Simulation summary

amorphous ZrO$_2$–crystalline Ni$_3$Ti interface, with 7 interfacial O atoms per nm² by r²SCAN with HSE06 band edges (remark: a learned potential made the glass; doubtful) → Schottky barrier to the valence band 3.596 eV
Rh(111)–Ga$_2$O$_3$(0001) (corundum type) interface by r²SCAN+rVV10 → interfacial spacing d 2.01 angstrom
MoTeS on PtS2 by r²SCAN+rVV10 → areal binding energy 16.22 meV Å⁻², vdW gap width 3.324 angstrom, interface dipole barrier 0.042 eV
PbFI on WS2 by r²SCAN+rVV10 with HSE06 band edges → conduction band offset of PbFI with respect to WS$_2$ -0.381 eV
tetragonal CoPt(001)/stannite-type Cu$_2$CdSnTe$_4$(001) Schottky contact by r²SCAN+rVV10 with HSE06 band edges (remark: this method failed a lab check: a barrier's change between two metals on one substrate) → Schottky barrier to the conduction band 0.26 eV, Schottky barrier to the valence band 0.25 eV
film of tetragonal ZnGa$_2$Te$_4$(100) on cubic MgAl$_2$O$_4$(100) by r²SCAN+rVV10 → shortest interfacial contact distance 1.94 angstrom
Fd-3m ScNi2(110) on P-4m2 InGaAs2(112) [zincblende (110)] by r²SCAN+rVV10 (remark: this method failed a lab check: work of separation) → work per unit area to separate the interface into two free surfaces 2.59 J m-2
P-62m Pd2Si(11-21) on R-3m Ba3As2O8(0001) by r²SCAN+rVV10 with HSE06 band edges (remark: this method failed a lab check: a barrier's change between two metals on one substrate) → Schottky barrier to the conduction band 2.10 eV, Schottky barrier to the valence band 4.17 eV
interfacial F interstitial in C54-TiSi$_2$(311) on Si(111), 0.43×10¹⁴ cm⁻² by r²SCAN (remark: another sort of site lies lower; the contact is strongly strained; an idealized interface; this method failed its lab check) → E(impurity at interface) − E(impurity in bulk Si) -1.36 eV, difference in dopant formation energy, interface minus bulk C54-TiSi$_2$ -2.06 eV
crystalline ScVC2 on amorphous ZrO2 with 2 O/nm² between them by r²SCAN (remark: a learned potential made the glass) → work function of the metal surface exposed by separating the interface 4.316 eV, work of separation with slabs frozen at the interface geometry 3.664 J m-2
amorphous Hf$_{0.8}$P$_{0.2}$O$_{2.1}$ deposited on GaN by r²SCAN with hybrid band edges (remark: a learned potential made the glass) → valence band discontinuity (barrier for holes) 1.268 eV
orthorhombic Sb$_2$S$_3$(100)/cubic YNiBi(110) heterostructure by r²SCAN+rVV10 with HSE06 band edges → valence band offset of Sb$_2$S$_3$ with respect to YNiBi -1.10 eV, conduction band offset of Sb$_2$S$_3$ with respect to YNiBi 0.47 eV